crystal & space group & method & remark & net magnetization [μ_B/atom] \\
\hline
W7FeSe15S & No. 8 & r2SCAN+rVV10 & the magnetic order is undecided & 0.08 \\
PtZn35Te36 & No. 25 & r2SCAN+rVV10 & the magnetic order is undecided & 0.00 \\
AlBa2SbS2 & No. 62 & HSE06 & - & 0.00 \\
Al4MgCaSr4N8 & No. 5 & r2SCAN & - & 0.00 \\
NbAu3 & I4/mmm & r2SCAN & - & 0.00 \\
MgHg3S4 & P-43m & HSEsol & - & 0.00 \\
Ta5AuBiAg5Cs12Te20Se4 & No. 22 & r2SCAN & - & 0.00 \\
HfAlLaSrO6 & No. 146 & r2SCAN & - & 0.00 \\
YCaSrKTe4 & No. 10 & r2SCAN+rVV10 & - & 0.00 \\
Fe2Mn2Sr6O13 & No. 123 & r2SCAN & - & 0.00 \\
Al8Zn3Mo4Si & No. 123 & r2SCAN & - & 0.00 \\
AlGe2Se6 & No. 21 & r2SCAN+rVV10 & - & 0.00 \\
TlNi17Nb3Ta2Sb2 & No. 123 & r2SCAN & - & 0.00 \\
Ga3AlO6 & R3 & r2SCAN & - & 0.00 \\
Zr2Rb3I7 & No. 51 & r2SCAN+rVV10 & - & 0.00 \\
TaAg3F8 & No. 97 & r2SCAN & - & 0.00 \\
Heusler Pd2MnAl & Fm-3m & r2SCAN & the magnetic order is undecided & 1.09 \\
AgK4AsSe & No. 160 & r2SCAN+rVV10 & - & 0.00 \\
Fe3VB4 & No. 11 & r2SCAN & - & 0.00 \\
PdMg7Ca24O32 & No. 12 & PBE0 & - & 0.03 \\
HgRh2Mn & No. 11 & r2SCAN & - & 0.00 \\
AlCu4Ni4 & No. 139 & r2SCAN & - & 0.00 \\
Y2ON & I41/amd & r2SCAN+rVV10 & - & 0.00 \\
In6Ir4Rb & No. 187 & r2SCAN+rVV10 & - & 0.00 \\
ordered Zn2Ge0.75Si0.25O4 & No. 115 & HSEsol & - & 0.00 \\
Ag23SbBAs7S32 & No. 8 & r2SCANh & - & 0.00 \\
Pt5Mn2Li & No. 65 & r2SCAN & - & 0.00 \\
Cu(HCO3)(NO3) & Pmn21 & r2SCAN+U+rVV10 & - & 0.00 \\
NaTi3C2O2 & R-3m & r2SCAN & - & 0.00 \\
Y31Ca15NaGeO64 & No. 8 & r2SCAN & - & 0.00 \\
Nb2TaN3 & No. 174 & r2SCAN & - & 0.00 \\
AgCs5P2 & No. 194 & r2SCAN & - & 0.00 \\